Relaxed structures from a DFT study of a free-standing (010) film of 6 cation layers cut from polar orthorhombic (Pca21) Hf0.5Zr0.5O2; polar axis c, Hf and Zr in alternate planes, 2×1 cell, bare, doped with 2 N for O and 1 O vacancy per 53 Å² cell

They can include metastable forms, forms that only their symmetry keeps from distorting, and reference structures, such as a clean host or a free molecule. Many lattices were held, and may come from another functional. Learned potentials proposed many of the starting structures, and made any amorphous part.

A film (12 Hf, 2 N, 45 O and 12 Zr atoms), relaxed in r2SCAN+rVV10:
71
Lattice="10.1229 0 0 -0.0189 5.2481 0 0 0 28.7" pbc="T T F"
O 0.357 0.997 6.992
O 7.596 1.117 6.978
O 2.643 4.139 7.293
O 5.393 3.991 7.362
Zr 9.109 2.005 7.907
Hf 6.423 0.162 8.242
Hf 1.359 5.193 8.316
Zr 3.895 3.285 8.505
O 0.171 3.551 8.805
O 5.167 1.629 9.085
O 2.501 1.629 9.182
O 7.643 4.219 9.374
O 0 0.989 9.539
O 7.731 1.592 9.47
O 5.119 4.414 9.853
O 2.477 4.245 10.021
Hf 0.984 2.621 10.534
Hf 6.447 2.81 10.532
Zr 3.854 0.621 10.634
Zr 8.6 0.222 10.843
O 4.588 2.498 11.447
O 6.907 1.134 11.721
O 9.52 1.877 11.705
O 0.143 4.3 11.765
O 2.144 1.463 11.873
O 7.438 3.919 12.024
O 4.408 0.168 12.485
Zr 3.805 2.275 13.349
Hf 1.267 5.226 13.338
Hf 6.306 0.013 13.363
Zr 8.907 2.958 13.389
N 2.524 3.754 14.046
O 7.624 1.446 14.234
O 0.083 1.531 14.203
O 5.176 3.613 14.186
O 2.57 1.079 14.616
N -0.011 4.139 14.568
O 7.559 4.16 14.643
O 5.159 1.144 14.716
Hf 1.279 2.67 15.552
Zr 3.8 4.826 15.556
Zr 8.959 0.316 15.651
Hf 6.381 2.632 15.684
O 8.22 2.2 16.544
O 3.128 3.067 16.514
O 0.591 0.965 16.628
O 5.603 4.301 16.621
O 3.118 0.443 17.339
O 5.616 1.649 17.317
O 0.518 3.634 17.252
O 8.129 4.789 17.387
Hf 1.303 0.002 18.305
Zr 3.815 2.204 18.275
Zr 8.894 3.031 18.304
Hf 6.323 5.24 18.337
O 0.038 1.525 19.124
O 2.567 3.679 19.14
O 5.088 3.706 19.131
O 7.636 1.557 19.164
O 2.528 1.135 19.791
O 5.117 1.056 19.835
O 7.574 4.105 19.824
O 0.053 4.176 19.815
Zr 8.886 0.57 20.622
Hf 1.285 2.645 20.623
Hf 6.345 2.587 20.642
Zr 3.814 4.661 20.618
O 7.457 1.391 21.722
O 0.149 1.462 21.702
O 5.189 3.764 21.707
O 2.377 3.851 21.71
